1. MnP-type PdSi [Pnma], (010) surface, 6.9 Å film: r2SCAN (remark: doubtful: it includes the strain energy of another functional's geometry) surface energy 1.50 J/m2
2. Si$_{2}$TaTi [Immm], (100) surface plane, 5.4 Å film: PBE surface energy 2.00 J/m2
3. PSc [P6$_{3}$/mmc], (11$\bar{2}$0) surface plane, 7.4 Å film: r2SCAN (remark: doubtful: it includes the strain energy of another functional's geometry) surface energy 1.47 J/m2
4. O$_{4}$RuTi [Cmmm], (010) surface plane, 6.7 Å film: SevenNet-0 (machine-learned potential) surface energy 0.49 J/m2
5. CrB-type ScSi [Cmcm], (001) surface, 10.9 Å film: PBEsol surface energy 1.60 J/m2
6. La$_{2}$O$_{2}$Se [P$\bar{3}$m1], (11$\bar{2}$0) surface plane, 4.0 Å film: PBEsol surface energy 0.79 J/m2
7. zinc-blende AlN, (110) surface plane, 15.5 Å film: PBE (remark: doubtful: it includes the strain energy of another functional's geometry) surface energy 2.38 J/m2
8. LuN$_{3}$Sc$_{2}$ [P$\bar{3}$m1], (10$\bar{1}$0) surface plane, 11.2 Å film: MACE-MPA-0 (machine-learned potential) surface energy 2.60 J/m2
9. RbInS2 [I-42d], (110) surface, 10.4 Å film: LDA (remark: doubtful: it includes the strain energy of another functional's geometry) surface energy 0.45 J/m2
10. rock-salt NZr [Fm$\bar{3}$m], (001) surface plane, 9.2 Å film: SevenNet-0 (machine-learned potential) surface energy 1.01 J/m2
11. As$_{2}$Ga$_{2}$In$_{3}$P$_{3}$ [R3m], (11$\bar{2}$0) surface plane, 6.1 Å film: MACE-MPA-0 (machine-learned potential) surface energy 0.53 J/m2
12. HgLa$_{2}$PbSi$_{2}$ [Imm2], (010) surface plane, 4.6 Å film: PBEsol surface energy 0.70 J/m2